DFT results

r2SCAN+rVV10//rev-vdW-DF2 predicts that the reaction Mo((CH3)3CN)2Cl2(g) + 8 O2(g) → Mo(s) + 8 CO(g) + N2(g) + 2 HCl(g) + 8 H2O(g) (remark: this method missed its lab check, putting depositions too far uphill) has a reaction energy without zero-point or thermal corrections of -19.41 eV, a ΔG_rxn (200 °C, each gas at 1 bar) of -27.38 eV, a ΔG_rxn (300 °C, each gas at 1 bar) of -28.90 eV and a ΔG_rxn (400 °C, each gas at 1 bar) of -30.41 eV.
rev-vdW-DF2 predicts that the reaction Ru(cymene)(tmm)(g) + 28 N2O(g) → Ru(s) + 14 CO2(g) + 10 H2(g) + 28 N2(g) (cymene: p-cymene, tmm: trimethylenemethane) (remark: this method missed its lab check, putting depositions too far uphill) has a reaction energy without zero-point or thermal corrections of -62.26 eV, a ΔG_rxn (200 °C, each gas at 1 bar) of -80.58 eV, a ΔG_rxn (300 °C, each gas at 1 bar) of -83.76 eV and a ΔG_rxn (400 °C, each gas at 1 bar) of -87.01 eV.